LAK on r²SCAN geometries run on amorphous InGaZnO4, H atom (neighbours In at 1.78 Å (which has 3 O), In at 2.14 Å (5 O); nearest O at 2.66 and 2.81 Å) at an O vacancy holding two H (charge 0; as two H on metals; the missing O was bonded to 3 In and 1 Zn; nearest metals In at 2.1 Å, In at 2.3 Å, Zn at 2.3 Å, In at 2.4 Å and Zn at 2.9 Å) (remark: such values missed their lab check, which had only other elements; a learned potential made the glass; includes a lasting rearrangement of the glass) finished: C_Q(²H) = 0.060 MHz, electric field gradient asymmetry parameter = 0.15